DFT results

rutile germanium dioxide [P42/mnm], arsenic-hydrogen pair (As(Ge)–H(i)), charge +1, spin 1/2, about C1 symmetry, nucleus: Ge with 6 O at 1.85 to 1.91 Å, 3.41 Å from the atom with the most spin
functional: DD-PBE0 on HSE06 geometries
remark: this charge is never the stable one
quadrupole coupling eQVzz/h of ⁷³Ge: 17.2 MHz
net spin on the atom (in its Voronoi cell): 0.006 electrons

monoclinic gallium oxide, iron-germanium pair (Fe(Ga)–Ge(Ga)), charge 0, spin 2, on the Ga site with 4 O at a mean 1.84 Å and the Ga site with 6 O at a mean 2.00 Å, about C1 symmetry, nucleus: Ge with 4 O at 1.73 to 1.78 Å, part of the defect, 3.32 Å from the atom with the most spin
functional: r²SCAN on HSE06 geometries
quadrupole coupling eQVzz/h of ⁷³Ge: 25.8 MHz
net spin on the atom (in its Voronoi cell): 0.004 electrons

β-silicon nitride, germanium-hafnium pair (Ge(Si)–Hf(Si)), charge -1, spin 1/2, about C1 symmetry, nucleus: Ge with 4 N at 1.79 to 1.83 Å, part of the defect, 3.33 Å from the atom with the most spin
functional: DD-PBE0 on HSE06 geometries
remark: this charge is never the stable one
quadrupole coupling eQVzz/h of ⁷³Ge: 21.2 MHz
net spin on the atom (in its Voronoi cell): 0.002 electrons